First-principles data

According to r2SCAN, Pr3Tl (space group Pm-3m) has a compression modulus of 41 GPa.